Calculated properties

crystal & space group & case & functional & remark & result \\
\hline
monoclinic Ag2Al2SeS3 & C2 & S_Al defect & hybrid DFT (HSE06) & - & (+/2+) charge transition level above the VBM 0.35 eV; (+/2+) charge transition level below the CBM 2.57 eV; (0/+) charge transition level above the VBM 0.52 eV; (0/+) charge transition level below the CBM 2.40 eV; (-/0) charge transition level above the VBM 1.19 eV; (-/0) charge transition level below the CBM 1.72 eV \\
orthorhombic BaNiO2 & Cmcm & O_i defect & DD-RSH-CAM & - & (2-/-) charge transition level above the VBM 2.88 eV; (2-/-) charge transition level below the CBM 1.68 eV \\
zircon (ZrSiO4) & - & V_Si–V_O & DFT (r2SCAN) & the host may rearrange around v_O–v_Si(+1); v_O–v_Si can rearrange into a lower defect & (2-/+) charge transition level above the VBM 1.56 eV \\
AgAlSeS & Cc & F on Se's site & hybrid DFT (HSE06) & - & (-/+) charge transition level above the VBM 2.07 eV; (-/+) charge transition level below the CBM 0.61 eV \\
rhombohedral CdSnF6 & R-3 & V_Cd defect & hybrid DFT (HSE06) & - & (-/0) charge transition level above the VBM 1.68 eV; (-/0) charge transition level below the CBM 4.58 eV; (2-/-) charge transition level above the VBM 1.84 eV; (2-/-) charge transition level below the CBM 4.41 eV \\
orthorhombic Ti3GeO8 & C222 & Sm_Ti defect, on the crystallographic 4k site with (x, y, z) = (0.25, 0.25, 0.75) & r2SCAN with HSE06 band edges & 4f levels left out & (-/0) charge transition level above the VBM 1.16 eV; (-/0) charge transition level below the CBM 2.80 eV \\
orthorhombic TaI2Cl2 & Immm & H_i defect & hybrid DFT (HSE06) & - & (0/+) charge transition level above the VBM 1.16 eV; (0/+) charge transition level below the CBM 0.84 eV \\
2H-YCuO2 & P63/mmc & F on O's site & r2SCAN with HSE06 band edges & - & (0/+) charge transition level above the VBM 2.52 eV; (0/+) charge transition level below the CBM 1.43 eV; (-/0) charge transition level above the VBM 2.60 eV; (-/0) charge transition level below the CBM 1.35 eV \\
monoclinic InGaZnO4 & P2/m & V_O–Al_Zn, ordered arrangement of the alloy atoms & hybrid DFT (HSE06) & - & (+/3+) charge transition level above the VBM 2.31 eV; (+/3+) charge transition level below the CBM 0.67 eV \\
triclinic GaSe2 & P1 & V_Se defect, 1a site at (0.5, 0.89, 0.24) & hybrid DFT (HSE06) & From another starting structure this defect rearranged the whole cell, so a lower form exists, its energies are upper limits, and its levels may be wrong & (-/0) charge transition level above the VBM 1.18 eV; (-/0) charge transition level below the CBM 0.42 eV \\
trigonal CaAs2O6 & P-31m & C_O defect & hybrid DFT (HSE06) & - & (-/0) charge transition level above the VBM 4.26 eV; (-/0) charge transition level below the CBM 1.45 eV \\
monoclinic BaRh2Si9 & C2/c & V_Rh defect, crystallographic site 4e, x/a = 0, y/b = 0.57, z/c = 0.25 & hybrid DFT (HSE06) & further charges may be stable & (-/0) charge transition level above the VBM 0.25 eV; (-/0) charge transition level below the CBM 0.09 eV \\